Computed values

DFT-PBEsol gives BaSrZr$_2$O$_6$ (space group Amm2) (-1.2% uniaxial strain along [001]) a ΔE vs. the undeformed cell of 1.253 meV atom⁻¹ and a uniaxial tensile stress (negative in compression) of -2.392 GPa.
r2SCAN+D3(BJ) predicts that ordered InSe$_{0.75}$S$_{0.25}$ (space group P3m1) (+6.75% shear strain between [11-20] and [0001]) has a ΔE vs. the undeformed cell of 3.027 meV atom⁻¹ and a τ$_{shear}$ of 0.415 GPa.
PET-OMat-S (machine-learned potential) predicts that Zr$_4$Al$_2$CN (space group P-3m1) (-3% uniaxial strain along [11-20]) has a ΔE vs. the undeformed cell of 10.16 meV atom⁻¹ and a uniaxial tensile stress (negative in compression) of -6.485 GPa.
PET-OMAD-S (machine-learned potential) predicts that GeSi$_2$O$_6$ (space group C2) (+1.2% uniaxial strain along [001]) has a ΔE vs. the undeformed cell of 0.543 meV atom⁻¹ and a uniaxial tensile stress (negative in compression) of 1.075 GPa.